DFT results

Crystal & Space group & Case & Theory & Remark & Result \\
\hline
MoPt4 & I4/m, no. 87 & (100)-oriented surface, 6.2 Å slab & HSE06 & doubtful: it includes the strain energy of another functional's geometry & γ_surf 2.78 J m-2 \\
Na2ZrCl6 & R-3 & sheet, 2 layers & HSEsol & - & ionization potential (IP) 9.07 eV \\
MgIn4GaO8 & R3m, no. 160 & - & r2SCAN & - & D_calc 6.238 g/cc; mean nearest-neighbour (NN) spacing 2.081 Å; lattice parameter along the a axis 6.409 Å; unit-cell edge length c 15.30 Å; mean Ga–neighbor distance (4 nearest neighbors) 2.048 Å; mean In–neighbor distance (4 nearest neighbors) 2.179 Å \\
VOF2 & P21/c & N substituting for O, 1 in 8 & PBEsol & - & DOS within ~0.4 eV of EF 0.276 states/eV per atom; near-EF spin polarization 86.09 %; total magnetization of the cell 7 μ_B; maximum site-projected spin moment 0.774 μ_B \\
L12 TiIr3 & Pm-3m, no. 221 & Ta(Ti), 1 out of 8 & r2SCAN+SOC & doubtful: it includes the strain energy of another functional's geometry & energy of substitution 0.08 eV \\
Ba2ScPd4Sn3 & P-4m2, no. 115 & neutral Sc(Pd) (site 3 of 3), supercell of 30 atoms & PBEsol & - & DOS within ~0.4 eV of EF 0.660 states/eV per atom \\
Au2SnSb & R-3m & (11-20) surface, 4.1 Å film & PBEsol & - & γ_surf 0.70 J m-2 \\
Pd4P & I41/a, no. 88 & (110)-oriented surface, 5.4 Å slab & HSE06 & - & DOS within ~0.2 eV of EF 0.271 states/eV per atom \\
NbRhAu & I4mm, no. 107 & neutral Rh(Au), supercell of 27 atoms & PBEsol & - & DOS within ~0.4 eV of EF 0.609 states/eV per atom \\
Cs2AgBiBr6 & I4/mmm & Te substituting for Br, 1 in 18 & r2SCAN & - & energy of substitution 2.49 eV \\
Fe5Sb4 & I4/m, no. 87 & (110)-oriented surface, 13.1 Å slab & PBEsol & - & mean nearest-neighbour (NN) spacing 2.486 Å; geometric slab thickness excluding atomic radii 11.37 Å; minimum distance between any two atoms 2.371 Å \\
BaAgCuSb2 & P4/nmm & neutral Sb vacancy (5-fold site), 30-atom cell & HISS & - & DOS within ~0.4 eV of EF 0.276 states/eV per atom \\